Simulation summary

compound; case; functional; remark; initial-state ΔBE(Ga 1s) vs. the Ga mean in the defect-free film [eV]; initial-state Ga 1s core-level shift (CLS) from the same atom's binding energy in the pristine structure [eV]
amorphous 3:2:1 indium-gallium-zinc oxide; "Ga atom (bonded to 4 O; 2.57 Å from the defect) at interstitial H (charge -1; as H on metal; nearest metals Zn at 1.8 Å, In at 1.9 Å, Ga at 2.6 Å, Ga at 3.0 Å and In at 3.0 Å)"; r2SCAN; "not checked against measurements; a learned potential made the glass; usually not the lowest form at this charge; without the cell's charged background, about 0.2 eV higher per unit of positive charge; with the core hole its sign may differ"; 0.08; -0.17
amorphous 1:2:1 indium-gallium-zinc oxide; "Ga atom (bonded to 4 O; 2.85 Å from the defect) at an O vacancy (charge +2; the missing O was bonded to 1 In, 1 Ga and 1 Zn; nearest metals Zn at 2.5 Å, In at 2.8 Å, Ga at 2.9 Å, Ga at 3.2 Å and Zn at 3.3 Å)"; r2SCAN; "not checked against measurements; a learned potential made the glass; without the cell's charged background, about 0.2 eV higher per unit of positive charge; with the core hole its sign may differ"; 0.70; 0.56
amorphous Ga-Zn oxide (Ga:Zn = 5:1); "Ga atom (bonded to 4 O; 2.47 Å from the defect) at an O vacancy holding two H (charge +2; as one H on metal and a hydroxyl; the missing O was bonded to 3 Ga; nearest metals Ga at 1.8 Å, Ga at 1.8 Å, Ga at 2.5 Å, Ga at 3.3 Å and Ga at 3.4 Å)"; r2SCAN; "not checked against measurements; a learned potential made the glass; without the cell's charged background, about 0.2 eV higher per unit of positive charge; with the core hole its sign may differ"; 0.44; 0.19
non-crystalline Ga-Zn oxide of metal composition Ga:Zn = 1:1; "Ga atom (bonded to 4 O; 2.96 Å from the defect) at an O vacancy holding one H (charge +1; as H on metal; the missing O was bonded to 1 Ga and 3 Zn; nearest metals Zn at 2.0 Å, Zn at 2.0 Å, Ga at 2.1 Å, Zn at 2.1 Å and Ga at 3.2 Å)"; r2SCAN; "not checked against measurements; a learned potential made the glass; without the cell's charged background, about 0.2 eV higher per unit of positive charge; with the core hole its sign may differ"; -0.30; -0.01
non-crystalline In-Ga oxide of metal composition In:Ga = 1:2; "Ga atom (bonded to 5 O; to 4 O without the defect; 2.35 Å from the defect) at interstitial H (charge -1; as a hydroxyl; nearest metals Ga at 2.4 Å, Ga at 2.6 Å, In at 2.7 Å, Ga at 2.9 Å and In at 2.9 Å)"; r2SCAN; "not checked against measurements; a learned potential made the glass; metals trap two of the electrons, and in HSE06 such forms are almost never as stable as charge +1; includes a lasting rearrangement of the glass; without the cell's charged background, about 0.2 eV higher per unit of positive charge; with the core hole its sign may differ"; 0.35; 0.31
amorphous 2:3:1 indium-gallium-zinc oxide; "Ga atom (with a share of the trapped electrons; neighbours O at 1.83, 1.90 and 1.90 Å; nearest metal In at 2.59 Å; 2.18 Å from the defect) at an O vacancy (charge 0; the missing O was bonded to 2 In, 1 Ga and 1 Zn; nearest metals In at 1.9 Å, Ga at 2.2 Å, Zn at 2.4 Å, In at 2.8 Å and Ga at 3.5 Å)"; r2SCAN; "not checked against measurements; a learned potential made the glass; with the core hole its sign may differ"; -0.42; 0.09
non-crystalline In-Ga oxide of metal composition In:Ga = 1:5; "Ga atom (bonded to 4 O; 3.21 Å from the defect) at interstitial H (charge -1; as a hydroxyl; nearest metals Ga at 2.5 Å, Ga at 2.6 Å, Ga at 2.8 Å, Ga at 3.0 Å and Ga at 3.2 Å)"; r2SCAN; "not checked against measurements; a learned potential made the glass; metals trap two of the electrons, and in HSE06 such forms are almost never as stable as charge +1; includes a lasting rearrangement of the glass; without the cell's charged background, about 0.2 eV higher per unit of positive charge; with the core hole its sign may differ"; -0.12; 0.32
amorphous In-Ga-Zn oxide (In:Ga:Zn = 1:4:1); "Ga atom (bonded to 4 O; 3.41 Å from the defect) at an O vacancy holding one H (charge -1; as H on metal; the missing O was bonded to 1 In, 1 Ga and 1 Zn; nearest metals Zn at 2.2 Å, Ga at 2.2 Å, In at 2.5 Å, Ga at 2.8 Å and Zn at 3.1 Å)"; r2SCAN; "not checked against measurements; a learned potential made the glass; it may ionize in a larger cell; metals trap two of the electrons, and in HSE06 such forms are almost never as stable as charge +1; without the cell's charged background, about 0.2 eV higher per unit of positive charge; with the core hole its sign may differ"; 0.47; 0.08